Compound; Space group; Functional; Result
PaPt5; F-43m; r2SCAN; phonon-limited resistivity at 300 K along the most conductive direction (r2SCAN) 35.36 μΩ-cm
SrPtSb-type BaPtAs; -; r2SCAN; "phonon-limited resistivity at 300 K along the most conductive direction (r2SCAN) 37.58 μΩ-cm; ρ_max/ρ_min over crystal directions in r2SCAN 15.77; phonon-limited electrical resistivity at 77 K from the Ziman formula 11.92 μΩ-cm; r2SCAN relative temperature coefficient of the electron-phonon resistivity, d(ln ρ)/dT, at 300 K 0.34 % per K; Drude relaxation time at 300 K (r2SCAN) 4.6 fs; r2SCAN plasma frequency 4.41 eV"
Y2InH2; I4/mmm; r2SCAN; "phonon-limited resistivity at 300 K along the most conductive direction (r2SCAN) 20.33 μΩ-cm; ρ_max/ρ_min over crystal directions in r2SCAN 1.68; phonon contribution to the resistivity at 77 K (Ziman formula, r2SCAN meta-GGA) 4.48 μΩ-cm; r2SCAN relative temperature coefficient of the electron-phonon resistivity, d(ln ρ)/dT, at 300 K 0.371 % per K; electron mean free time in the Drude model at 300 K 14.1 fs; r2SCAN plasma frequency 3.84 eV"
Li2PtSn; F-43m; r2SCAN; "phonon-limited resistivity at 300 K along the most conductive direction (r2SCAN) 9.05 μΩ-cm; ρ_max/ρ_min over crystal directions in r2SCAN 1; phonon contribution to the resistivity at 77 K (Ziman formula, r2SCAN meta-GGA) 1.67 μΩ-cm; r2SCAN relative temperature coefficient of the electron-phonon resistivity, d(ln ρ)/dT, at 300 K 0.36 % per K; electron mean free time in the Drude model at 300 K 10.0 fs; r2SCAN plasma frequency 7.35 eV"